DFT results

At the r2SCAN meta-GGA level, Ca5Cu2Sn5 (Immm) shows a perceptual lightness L* of 74, an a* of 0.00, a CIELAB yellow-blue coordinate b* of -5 and a C*ab of 5.
According to r²SCAN+rVV10, BiPdSb (P4/nmm, #129) has a perceptual lightness L* of 86, an a* of -3, a CIELAB yellow-blue coordinate b* of -1 and a C*ab of 4.
According to r2SCAN meta-GGA, Ca2Rh4GaGe3 (P-4m2) has a perceptual lightness L* of 80, an a* of 4, a CIELAB yellow-blue coordinate b* of 4 and a C*ab of 6.
At the r2SCAN meta-GGA level, Cu5PdS4 (Pmmn, #59) shows a perceptual lightness L* of 55, an a* of 16, a CIELAB yellow-blue coordinate b* of 2 and a C*ab of 16.